Within HSE06, the (100) surface of monoclinic ordered HgS0.6Se0.4 [C2, monoclinic] (4.7 Å film) is found to have a valence band maximum below the vacuum level of 6.4 eV.
The (110) surface of zincblende BAs (16.9 Å film) was studied in PBEsol, where its surface energy σ equals 1.7 J/m^2.